Calculated properties

Rb2TlSbO4 in Imm2 was studied in r²SCAN, where its formation enthalpy equals -1.49 eV atom⁻¹.
Within rSCAN, Mg3BN3 (magnesium boron nitride) in P6_3/m is found to have a formation enthalpy of -1.08 eV atom⁻¹.
In3PAs2 in I-4m2 was studied in PBEsol, where its formation enthalpy equals -0.19 eV atom⁻¹.
Within PBEsol, NiPt2 in I4/mmm is found to have a formation enthalpy of -0.06 eV atom⁻¹.
Na2TiCrTe4 in P2/m was studied in r²SCAN, where its formation enthalpy equals -0.86 eV atom⁻¹.
Within PET-OMat-S (machine-learned potential), Nb3VSe10 in P1 is found to have a formation enthalpy of -0.48 eV atom⁻¹.
Within r²SCAN, In2AlPSb2 in Cm is found to have a formation enthalpy of -0.30 eV atom⁻¹.
marcasite-type nickel diselenide in Pnnm was studied in r²SCAN, where its formation enthalpy equals -0.26 eV atom⁻¹. When NiSe2 (Pa-3) is measured, the formation enthalpy is -108.78 kJ/mol.
Within r²SCAN, Ca2PtPd in Fm-3m is found to have a formation enthalpy of -0.82 eV atom⁻¹.
RbAgSi2 in P4/mmm was studied in AM05, where its formation enthalpy equals 0.54 eV atom⁻¹.
As5AlN3P3 in P3m1 was studied in HSE06, where its formation enthalpy equals 0.45 eV atom⁻¹.
Ca4Ga2Al in R-3m was studied in BEEF-vdW, where its formation enthalpy equals -0.28 eV atom⁻¹.
Within OFR2, LuAlB2O6 in R-3 is found to have a formation enthalpy of -2.94 eV atom⁻¹.
Within r²SCAN, Pb3Si11 in I-4m2 is found to have a formation enthalpy of 0.25 eV atom⁻¹.
BeZnPbTe3 in Cc was studied in BLYP (remark: doubtful: it includes the strain energy of another functional's geometry), where its formation enthalpy equals -0.38 eV atom⁻¹.
W7Ir in Pm-3 was studied in r²SCAN, where its formation enthalpy equals 0.03 eV atom⁻¹.